First-principles data

formula  system  method  smallest bonded Ta–F distance [Å]  length of the longest tantalum–fluorine bond [Å]  adsorbate–substrate bond distance d(Ta–Ru) [Å]  vertical position with respect to the top non-H surface atom prior to adsorption [Å]
bare Ru(0001)  Ta atom (bonded to 5 F, and to Ru of the surface) of intact adsorbed TaF5, coverage 0.99 per nm²  r²SCAN+rVV10  1.87  2.00  2.69  2.5